Within r²SCAN, a (001)-oriented surface of Bi16TiO40S7 (P1) (remark: may be polar) is found to have a surface energy of 0.51 J/m2.
The (21-30) surface of MoTe (P63/m) was studied in r2SCAN+rVV10, where its surface energy equals 0.19 J/m2.
Within r2SCAN+rVV10, a (210)-oriented surface of TiHfBa2O6 (Fm-3m) is found to have a surface energy of 1.57 J/m2.
A (10-1)-oriented surface of BeZr2Si (P21/m) was studied in r²SCAN, where its surface energy equals 1.67 J/m2.
Within r²SCAN, the (110) surface of SnGeO4 (Cmmm) is found to have a surface energy of 1.29 J/m2.
The (101) surface of Fe7Al12 (P-1) was studied in r²SCAN, where its surface energy equals 1.79 J/m2.
A (210)-oriented surface of PdTbAs (Pnma) was studied in r²SCAN, where its surface energy equals 0.95 J/m2.
A (101)-oriented surface of Zn32O16TeSe15 (I-4) was studied in r²SCAN, where its surface energy equals 0.62 J/m2.